Calculated properties

| compound | space group | case | theory | result | experiment |
|---|---|---|---|---|---|
| WC-type NbN | - | under biaxial strain of -2.4% in the (0001) plane | PBE | cell parameter a 2.889 angstrom; unit cell dimension c 2.907 angstrom; density 8.452 g/cm³; average distance from each atom to its closest neighbor 2.212 angstrom; minimum first-shell coordination distance d_min of Nb 2.212 angstrom; longest Nb–neighbour distance in the first coordination sphere 2.212 angstrom | unstrained NbN (NaCl type, Fm-3m): density 8.4 g/cm³; unstrained NbN (WC type, P-6m2): a = 2.95 Å (Nb-rich limit of homogeneity range) |
| TaTi3Si4 | Pmmm | - | PBEsol | cell parameter a 3.554 angstrom; cell parameter along the b axis 4.316 angstrom; unit cell dimension c 7.551 angstrom; density 6.262 g/cm³; average distance from each atom to its closest neighbor 2.585 angstrom; minimum first-shell coordination distance d_min of Ti 2.566 angstrom | - |